DFT results

SiOCH, modeled as methylated amorphous SiO$_2$ with 2.8 Si-CH$_3$ and 1.4 OH per nm², reaction O-H* + AlMe2(OiPr) → O-AlMe(OiPr)* + CH4 (AlMe2(OiPr) = isopropoxodimethylaluminium), 1.45 nm² supercell, gas pressure 10 Pa by transition-state theory on HSE06-D3(BJ)//r2SCAN+rVV10 (remark: r2SCAN+rVV10 missed its lab check on sticking probabilities; one patch of a glass that a learned potential made; the slab may have a lower form; with estimated vibrations) -> log10 of the site-normalized net reaction rate in s⁻¹ at 150 °C, with competing channels neglected 3.2, log10 of the site-normalized net reaction rate in s⁻¹ at 250 °C, with competing channels neglected 1.7, log10 of the site-normalized net reaction rate in s⁻¹ at 350 °C, with competing channels neglected 0.6, log10 of the site-normalized net reaction rate in s⁻¹ at 450 °C, with competing channels neglected -0.1
a-Si$_3$N$_4$ with an areal density of 4.3 per nm² for NH$_2$ and 4.3 per nm² for NH, reaction [C2H2N3]* + HfCl4 → Cl* + [C2H2N3]HfCl3 at a full inhibitor layer of 1,2,4-triazole (bound by triazole + NH2* → C2H2N3* + NH3; 3.4 per nm²), less one molecule per cell,, 1.16 nm² supercell, gas pressure 10 Pa by transition-state theory on HSE06-D3(BJ)//r2SCAN+rVV10 (remark: not checked against measurements; from a constrained structure, not a true saddle; its edge-sharing tetrahedra may be unusually reactive; one patch of a glass that a learned potential made; the slab has a lower form; with estimated vibrations) -> log10 of the site-normalized net reaction rate in s⁻¹ at 150 °C, with competing channels neglected -12.7, log10 of the site-normalized net reaction rate in s⁻¹ at 250 °C, with competing channels neglected -7.8, log10 of the site-normalized net reaction rate in s⁻¹ at 350 °C, with competing channels neglected -4.4